- a-Hf–Al–Zr–Ti–O (20.7 at.% Hf, 6.5 at.% Al, 5.5 at.% Zr, 1.7 at.% Ti and 65.6 at.% O): r²SCAN+rVV10 (remark: a learned potential made the glass) minimum thermal conductivity κ_min at room temperature from the Cahill model 0.96 W/mK, high-T Cahill-Watson-Pohl minimum thermal conductivity 1.1 W/mK, longitudinal wave velocity 5.05 km s⁻¹, transverse sound velocity 2.57 km s⁻¹
- a-SiCN:H (27 at.% Si, 33 at.% C, 13 at.% N and 27 at.% H, density 2.168 g/cm³): r²SCAN+rVV10 (remark: a learned potential made the glass) minimum thermal conductivity κ_min at room temperature from the Cahill model 1.5 W/mK, high-T Cahill-Watson-Pohl minimum thermal conductivity 2.1 W/mK, longitudinal wave velocity 8.17 km s⁻¹, transverse sound velocity 4.88 km s⁻¹
- a-GeSeS (atomic ratio Ge:Se:S = 18:24:58): r²SCAN+rVV10 (remark: a learned potential made the glass; its conductivities tend to be high) minimum thermal conductivity κ_min at room temperature from the Cahill model 0.28 W/mK, high-T Cahill-Watson-Pohl minimum thermal conductivity 0.29 W/mK, longitudinal wave velocity 2.30 km s⁻¹, transverse sound velocity 1.23 km s⁻¹
- a-Si–Al–O (20.8 at.% Si, 15.1 at.% Al and 64.2 at.% O): r²SCAN+rVV10 (remark: a learned potential made the glass) minimum thermal conductivity κ_min at room temperature from the Cahill model 1.1 W/mK, high-T Cahill-Watson-Pohl minimum thermal conductivity 1.3 W/mK, longitudinal wave velocity 6.23 km s⁻¹, transverse sound velocity 3.69 km s⁻¹
- amorphous Hf85Ti15 oxide: r²SCAN+rVV10 (remark: a learned potential made the glass) minimum thermal conductivity κ_min at room temperature from the Cahill model 0.96 W/mK, high-T Cahill-Watson-Pohl minimum thermal conductivity 1.1 W/mK, longitudinal wave velocity 4.99 km s⁻¹, transverse sound velocity 2.58 km s⁻¹
- a-Zn–In–Sn–Si–O (23.2 at.% Zn, 6.8 at.% In, 6.3 at.% Sn, 5.9 at.% Si and 57.8 at.% O): r²SCAN+rVV10 (remark: a learned potential made the glass) minimum thermal conductivity κ_min at room temperature from the Cahill model 0.96 W/mK, high-T Cahill-Watson-Pohl minimum thermal conductivity 1.1 W/mK, longitudinal wave velocity 5.14 km s⁻¹, transverse sound velocity 2.63 km s⁻¹
- a-Si–Sr–O (31 at.% Si, 3.4 at.% Sr and 65.5 at.% O): r²SCAN+rVV10 (remark: a learned potential made the glass) minimum thermal conductivity κ_min at room temperature from the Cahill model 0.97 W/mK, high-T Cahill-Watson-Pohl minimum thermal conductivity 1.1 W/mK, longitudinal wave velocity 5.53 km s⁻¹, transverse sound velocity 3.26 km s⁻¹
- a-Zr–Ti–Bi–O (17.2 at.% Zr, 10.3 at.% Ti, 6.9 at.% Bi and 65.5 at.% O): r²SCAN+rVV10 (remark: a learned potential made the glass) minimum thermal conductivity κ_min at room temperature from the Cahill model 0.96 W/mK, high-T Cahill-Watson-Pohl minimum thermal conductivity 1.1 W/mK, longitudinal wave velocity 5.21 km s⁻¹, transverse sound velocity 2.71 km s⁻¹
- amorphous Hf70La30 oxynitride with 50% N: r²SCAN+rVV10 (remark: a learned potential made the glass) minimum thermal conductivity κ_min at room temperature from the Cahill model 0.79 W/mK, high-T Cahill-Watson-Pohl minimum thermal conductivity 0.86 W/mK, longitudinal wave velocity 4.55 km s⁻¹, transverse sound velocity 2.35 km s⁻¹
- a-Ti–Nb–Si–O (16 at.% Ti, 12.2 at.% Nb, 3.1 at.% Si and 68.7 at.% O): r²SCAN+rVV10 (remark: a learned potential made the glass) minimum thermal conductivity κ_min at room temperature from the Cahill model 0.99 W/mK, high-T Cahill-Watson-Pohl minimum thermal conductivity 1.1 W/mK, longitudinal wave velocity 5.31 km s⁻¹, transverse sound velocity 2.89 km s⁻¹
- a-Hf–Sc–O–N (21.6 at.% Hf, 19.9 at.% Sc, 29.2 at.% O and 29.2 at.% N): r²SCAN+rVV10 (remark: a learned potential made the glass) minimum thermal conductivity κ_min at room temperature from the Cahill model 1.0 W/mK, high-T Cahill-Watson-Pohl minimum thermal conductivity 1.1 W/mK, longitudinal wave velocity 5.49 km s⁻¹, transverse sound velocity 2.84 km s⁻¹
- a-In–Sn–Al–O (18.9 at.% In, 11 at.% Sn, 7.9 at.% Al and 62.2 at.% O): r²SCAN+rVV10 (remark: a learned potential made the glass) minimum thermal conductivity κ_min at room temperature from the Cahill model 0.99 W/mK, high-T Cahill-Watson-Pohl minimum thermal conductivity 1.1 W/mK, longitudinal wave velocity 5.39 km s⁻¹, transverse sound velocity 2.73 km s⁻¹